Simulation summary

A C atom (bonded to 2 H, C and S) of intact adsorbed BuSH on clean W(110) surface (coverage 0.88 per nm²) was studied in PBEsol ΔSCF on r2SCAN+rVV10 geometries (remark: not checked against measurements; at best metastable, as a reacted form is lower), where its core-level C 1s binding-energy shift (relative to C bonded to 2 H, C and S in gaseous BuSH, after adding the adsorbate-free surface's work function) equals -1.40 eV.

Within r2SCAN ΔSCF on r2SCAN+rVV10 geometries, a C atom (in C2H3O2; bonded to 2 O and C) of reacted acetic acid (split into C2H3O2 (on Zr) and H (on O)) on hydroxylated m-ZrO₂(001) at a bridging OH coverage of 7.5 nm⁻² (coverage 0.93 per nm²) (remark: not checked against measurements; other products may be lower; less sure, as electrons probably drifted into a level that the hole pulls down) is found to have a C 1s core-electron binding energy shift (ΔCEBE) relative to C bound to 2 O and C in an isolated AcOH molecule of -1.78 eV and a C 1s BE shift due to final-state effects (ref. C bound to 2 O and C in AcOH vapour) of -1.75 eV.

A C atom (in a molecule with no bond to the surface; bonded to 2 H, N and C) of intact adsorbed BuNH2 on α-Al₂O₃ (0001) (hydroxylated, bridging OH: 15.3 nm⁻²) (coverage 0.73 per nm²) was studied in PBEsol ΔSCF on r2SCAN+rVV10 geometries (remark: not checked against measurements), where its core-level C 1s binding-energy shift (relative to C bonded to 2 H, N and C in gaseous BuNH2) equals -0.94 eV.

A C atom (in C2H6GaO3; bonded to 3 H and O) of the adsorbed product of the step O-GaMe2* + O3 → O-GaMe(OOOMe)* (earlier: GaMe3 binds at O-H and loses Me as CH4) on low-cristobalite SiO₂ (101) facet terminated by single silanols at 4.9/nm² (coverage 0.61 per nm²) was studied in r2SCAN ΔSCF on r2SCAN+rVV10 geometries (remark: not checked against measurements; the product may have lower forms), where its C 1s binding energy shift with respect to C bound to 3 H and one Ga in gaseous trimethylgallium equals 1.95 eV, its ΔEIS(C 1s) vs. C bonded to 3 H and Ga in gaseous GaMe3 equals 2.12 eV and its final-state (screening) contribution to the C 1s core-level shift relative to C bonded to 3 H and Ga in gaseous GaMe3 equals -0.17 eV.

Within PBEsol ΔSCF on r2SCAN+rVV10 geometries, a C atom (in C4CrO4; bonded to O and Cr) of reacted Cr(CO)6 (split into C4CrO4 (on Rh) and 2 × CO (on Rh)) on clean Rh(111) surface (coverage 1.01 per nm²) (remark: not checked against measurements; other products may be lower) is found to have a C 1s BE shift (adsorbate-free surface WF added, ref. C bound to O and Cr in Cr(CO)₆ gas) of -2.93 eV.

A C atom (in C2H5; bonded to 2 H and C, and to Si of the surface; one of 3 alike) of reacted AlEt3 (split into Al (on N) and 3 × C2H5 (on Si)) on clean β-Si₃N₄(0001) slab (coverage 0.67 per nm²) was studied in HSE06 ΔSCF on r2SCAN+rVV10 geometries (remark: not checked against measurements; the surface is metastable, as it has a lower form; other products may be lower), where its C 1s CLS (ref. C bonded to 2 H, C and Al in AlEt3 gas) equals 0.32 eV.

Within r2SCAN ΔSCF on r2SCAN+rVV10 geometries, a C atom (in C6H16NSi; bonded to H, N and 2 C; one of 2 alike) of reacted SiH3(NiPr2) (split into C6H16NSi (on Hf and O) and H (on Hf)) on bare monoclinic HfO2(001) (coverage 0.95 per nm²) (remark: not checked against measurements; the surface is metastable, as it has a lower form; other products may be lower) is found to have a core-level C 1s binding-energy shift (relative to C bonded to H, N and 2 C in gaseous SiH3(NiPr2)) of -0.11 eV, an initial-state part of the C 1s shift (relative to C bonded to H, N and 2 C in gaseous SiH3(NiPr2)) of 0.79 eV and a final-state (screening) part of the C 1s shift (relative to C bonded to H, N and 2 C in gaseous SiH3(NiPr2)) of -0.90 eV.

A C atom (in C14H17Ru; bonded to 2 H and C, and to 2 Ru of the surface) of the adsorbed product of the step Ru(EtCp)2 → C14H17Ru* + H* (Ru(EtCp)2 dissociates at a C-H bond of an ethyl's CH3) on (2×2)-O_hcp/Ru(0001) at θ_O = 0.25 (coverage 0.99 per nm²) was studied in PBEsol ΔSCF on r2SCAN+rVV10 geometries (remark: not checked against measurements; the product may have lower forms), where its core-level C 1s binding-energy shift (relative to C bonded to H, 2 C and Ru in gaseous Ru(EtCp)2, the lower in binding energy of 2 such, after adding the adsorbate-free surface's work function) equals -0.92 eV.

A C atom (in C2H6Ga; bonded to 3 H and Ga; one of 2 alike) of the adsorbed product of the step Si-H* + GaMe3 → Si-GaMe2* + CH4 on Si₀.₅Ge₀.₅(100)(2×1) surface with one hydrogen atom bonded to each end of every dimer (coverage 0.82 per nm²) was studied in r2SCAN ΔSCF on r2SCAN+rVV10 geometries (remark: not checked against measurements; one random arrangement of the alloy; the product may have lower forms), where its C 1s binding energy shift with respect to C bound to 3 H and one Ga in gaseous trimethylgallium equals -1.04 eV, its ΔEIS(C 1s) vs. C bonded to 3 H and Ga in gaseous GaMe3 equals 0.51 eV and its final-state (screening) contribution to the C 1s core-level shift relative to C bonded to 3 H and Ga in gaseous GaMe3 equals -1.55 eV.

Within r2SCAN ΔSCF on r2SCAN+rVV10 geometries, a C atom (in C4H10AlO; bonded to 3 H and Al) of the adsorbed product of the step AlMe2(OiPr) → AlMe(OiPr)* + Me* on clean Cu(111) surface (coverage 1.14 per nm²) (remark: not checked against measurements; the product may have lower forms; the hole is probably overscreened in this small cell) is found to have a C 1s CLS (reference: C bonded to 3 H and Al in gas-phase Al(CH3)2(OiPr), work function φ of the adsorbate-free surface added) of -1.08 eV and a final-state (screening) part of the C 1s shift (relative to C bonded to 3 H and Al in gaseous AlMe2(OiPr), after adding the adsorbate-free surface's work function) of -1.94 eV.

A C atom (bonded to 3 C and Ru) of intact adsorbed Ru(EtCp)2 on clean (010) face of orthorhombic NiSi (Pnma, shortest axis b) (coverage 0.44 per nm²) was studied in r2SCAN ΔSCF on r2SCAN+rVV10 geometries (remark: not checked against measurements; the thin slab distorts; the surface is metastable, as it has a lower form; partly dissociated, with a bond stretched by over 18%), where its core-level C 1s binding-energy shift (relative to C bonded to 3 C and Ru in gaseous Ru(EtCp)2, after adding the adsorbate-free surface's work function) equals -0.49 eV, its initial-state part of the C 1s shift (relative to C bonded to 3 C and Ru in gaseous Ru(EtCp)2, after adding the adsorbate-free surface's work function) equals 1.57 eV and its final-state (screening) part of the C 1s shift (relative to C bonded to 3 C and Ru in gaseous Ru(EtCp)2, after adding the adsorbate-free surface's work function) equals -2.06 eV.

A C atom (in C3H9Si; bonded to 3 H and Si) of reacted SiMe3Cl (split into C3H9Si (on Ta) and Cl (on Ta)) on clean Ta(110) surface (coverage 0.81 per nm²) was studied in r2SCAN ΔSCF on r2SCAN+rVV10 geometries (remark: not checked against measurements; other products may be lower), where its C 1s CLS (reference: C bonded to 3 H and Si in gaseous SiMe3Cl, adsorbate-free surface WF added) equals -1.43 eV, its initial-state part of the C 1s shift (relative to C bonded to 3 H and Si in gaseous SiMe3Cl, after adding the adsorbate-free surface's work function) equals 0.87 eV and its final-state (screening) part of the C 1s shift (relative to C bonded to 3 H and Si in gaseous SiMe3Cl, after adding the adsorbate-free surface's work function) equals -2.30 eV.

Within PBEsol ΔSCF on r2SCAN+rVV10 geometries, a C atom (in C9H9O3Ru; bonded to 2 H, C and Ru; C-C 1.44 Å, C-Ru 2.21 Å) of the adsorbed product of the step Ru(dmbd)(CO)3 → C9H9O3Ru* + H* (Ru(dmbd)(CO)3 dissociates at a C-H bond of one of the diene's methyls; dmbd = 2,3-dimethylbutadiene) on Pt(111) with one fcc-bound O atom per four top-layer Pt atoms (2×2 periodicity) (coverage 0.94 per nm²) (remark: not checked against measurements; the program warned about the relaxation's electronic state; the product may have lower forms) is found to have a core-level C 1s binding-energy shift (relative to C bonded to 2 H, C and Ru in gaseous Ru(dmbd)(CO)3, after adding the adsorbate-free surface's work function) of -0.79 eV.

Within HSE06 ΔSCF on r2SCAN+rVV10 geometries, a C atom (in CH3Al; bonded to 3 H and Al) of the adsorbed product of the step AlMe2* → AlMe* + Me* (earlier: AlMe3 monomer dissociates at its bond to Me) on p(2×2) asymmetric-dimer reconstruction of clean Ge(100) (coverage 0.78 per nm²) (remark: not checked against measurements; the product may have lower forms) is found to have a C 1s BE shift from the vapor-phase AlMe3 value for C with bonds to 3 H and Al of -1.25 eV.

A C atom (in C3H9Si; bonded to 3 H and Si; one of 3 alike) of reacted SiMe3Cl (split into C3H9FSi (with F from the slab, with no bond to the surface) and Cl (on Zn)) on fluorinated wurtzite ZnO(0001), with 5.6 bridging F per nm² (coverage 0.92 per nm²) was studied in PBEsol ΔSCF on r2SCAN+rVV10 geometries (remark: not checked against measurements; the slab has an unscreened polarization field; other products may be lower), where its C 1s CLS (ref.: C bonded to 3 H and 1 Si in gas-phase TMSCl) equals -0.32 eV.

Within r2SCAN ΔSCF on HSE06 geometries, a C atom (bonded to 1 H at 1.07 Å and 3 Si at 1.82 to 1.85 Å; bonded to the added H; 1.5 Å into the 4H-SiC from the interface at the Si face (0001) of 4H-SiC) at a regular C-C bond with added 2 H (charge 0; 0.6 Å into the 4H-SiC from the interface at the Si face (0001) of 4H-SiC) in a stack of SiO2 on the polar faces of 4H-SiC (model 4) (remark: atoms' shifts narrowly missed their lab check; one small model of the interface; the named bond stays whole, and another breaks) is found to have a C 1s XPS peak shift toward higher binding energy relative to the mean line inside defect-free 4H-SiC of -0.33 eV.

Within r2SCAN ΔSCF on r2SCAN+rVV10 geometries, a C atom (bonded to 3 H and C; one of 2 alike) of intact adsorbed iPrOH on clean GaN(10-10) slab (coverage 1.01 per nm²) (remark: not checked against measurements; at best metastable, as a reacted form is lower) is found to have a core-level C 1s binding-energy shift relative to C bonded to 3 H and C in gaseous iPrOH, a mean over 2 such atoms of -0.65 eV, an initial-state part of the C 1s shift (relative to C bonded to 3 H and C in gaseous iPrOH, a mean over 2 such atoms) of 0.68 eV and a final-state (screening) part of the C 1s shift (relative to C bonded to 3 H and C in gaseous iPrOH, a mean over 2 such atoms) of -1.33 eV.

A C atom (in C4H10N; bonded to 3 H and C; one of 3 alike) of the adsorbed product of the step SiH2(NHtBu)2 → SiH2(NHtBu)* + NHtBu* on clean TiN(100) slab (coverage 0.86 per nm²) was studied in PBEsol ΔSCF on r2SCAN+rVV10 geometries (remark: not checked against measurements; the program warned about the relaxation's electronic state; the product may have lower forms; the hole is probably overscreened in this small cell), where its core-level C 1s binding-energy shift (relative to C bonded to 3 H and C in gaseous SiH2(NHtBu)2, after adding the adsorbate-free surface's work function) equals -1.48 eV.

Within RPBE ΔSCF on r2SCAN+rVV10 geometries, a C atom (bonded to 2 F and C, and to Ta of the surface; C-F 1.37 to 1.47 Å, C-C 1.51 Å, C-surface Ta 2.28 Å) of intact adsorbed hexafluorobutadiene on clean, distorted cubic TaN(100) surface (coverage 0.65 per nm²) (remark: not checked against measurements; the thin slab distorts; the surface is metastable, as it has a lower form; the slab is probably too thin, so it may be 0.4 eV off; at best metastable, as a reacted form is lower) is found to have a C 1s CLS (reference: C bonded to 2 F and C in C₄F₆ gas, adsorbate-free surface WF added) of -4.44 eV.

A C atom (bonded to 3 H and C; one of 2 alike) of intact adsorbed iPrOH on OH-terminated amorphous InGaZnO₄ (6.9 OH nm⁻²) (coverage 0.86 per nm²) was studied in r2SCAN ΔSCF on r2SCAN+rVV10 geometries (remark: not checked against measurements; one small patch, and a learned potential made the glass; the surface is metastable, as it has a lower form), where its core-level C 1s binding-energy shift relative to C bonded to 3 H and C in gaseous iPrOH, a mean over 2 such atoms equals -0.49 eV, its initial-state part of the C 1s shift (relative to C bonded to 3 H and C in gaseous iPrOH, a mean over 2 such atoms) equals 0.64 eV and its final-state (screening) part of the C 1s shift (relative to C bonded to 3 H and C in gaseous iPrOH, a mean over 2 such atoms) equals -1.13 eV.

Within PBEsol ΔSCF on r2SCAN+rVV10 geometries, a C atom (bonded to 3 H and N; one of 4 alike) of intact adsorbed Zr(NEtMe)4 on p(2×2) asymmetric-dimer reconstruction of clean Si(100) (coverage 0.42 per nm²) (remark: not checked against measurements; partly dissociated, with a bond stretched by over 18%) is found to have a C 1s core-level binding-energy shift relative to C bonded to 3 H and N in gaseous Zr(NEtMe)4, averaged over 4 such atoms of 0.08 eV.

Within PBEsol ΔSCF on r2SCAN+rVV10 geometries, a C atom (bonded to 3 H and C) of intact adsorbed EtI on bare Co(0001) (coverage 1.19 per nm²) (remark: not checked against measurements; at best metastable, as a reacted form is lower; the hole is probably overscreened in this small cell) is found to have a core-level C 1s binding-energy shift (relative to C bonded to 3 H and C in gaseous EtI, after adding the adsorbate-free surface's work function) of -1.07 eV.

A C atom (in C13H17HfO; bonded to 3 H and C; 4.8 Å above the adsorbate-free surface's top heavy atom) of reacted Hf(MeCp)2Me(OMe) (split into C13H17HfO (on Mo and O) and CH3 (on Mo)) on Mo(110), with half a layer of O in threefold hollows (2×1) (coverage 0.55 per nm²) was studied in PBEsol ΔSCF on r2SCAN+rVV10 geometries (remark: not checked against measurements; other products may be lower; the hole is probably overscreened in this small cell; a charge-transfer final state, so the main line may lie higher), where its core-level C 1s binding-energy shift (relative to C bonded to 3 H and C in gaseous Hf(MeCp)2Me(OMe), after adding the adsorbate-free surface's work function) equals 0.54 eV.

Within HSE06 ΔSCF on r2SCAN geometries, S on C's site next to a vacancy of C in C in Fd-3m (charge -2, atom: C with 3 C at 1.51 to 1.52 Å and 1 S at 2.00 Å, 2.0 Å from the defect) (remark: such values missed their lab check; one k-point can split like atoms by about 0.3 eV) is found to have a C 1s core-electron binding energy shift (ΔCEBE) relative to the pristine lattice of -3.52 eV.

Within PBEsol ΔSCF on r2SCAN+rVV10 geometries, a C atom (bonded to 3 H and C; 2.4 Å above the adsorbate-free surface's top heavy atom; one of 2 alike) of intact adsorbed AlEt3 on bare AlN(10-10) (coverage 1.08 per nm²) (remark: not checked against measurements; partly dissociated, with a bond stretched by over 18%; at best metastable, as a reacted form is lower) is found to have a shift in carbon 1s binding energy from that of carbon bonded to 3 H and one C in the gas-phase AlEt3 monomer of -0.55 eV.

A C atom (bonded to 2 H and 2 C; one of 2 alike) of gaseous pyrrolidine (isolated molecule) was studied in CCSD(T) with a fixed core hole on r2SCAN+rVV10 geometries, where its C 1s BE shift from C with 4 bonded H neighbors in CH₄ vapor equals -0.40 eV.

A C atom (bonded to H and 2 C) of intact adsorbed acetylacetone (enol) on clean Cu₂O(111) slab (coverage 0.81 per nm²) was studied in r2SCAN ΔSCF on r2SCAN+rVV10 geometries (remark: not checked against measurements; another termination may be more stable; the surface is metastable, as it has a lower form; includes a rearrangement of the slab; less sure, as electrons probably drifted into a level that the hole pulls down), where its C 1s core-electron binding energy shift (ΔCEBE) from the C whose bonded neighbours are H and 2 C in gas-phase H(acac) equals 0.02 eV and its final-state (screening) part of the C 1s shift (relative to C bonded to H and 2 C in gaseous Hacac) equals -1.42 eV.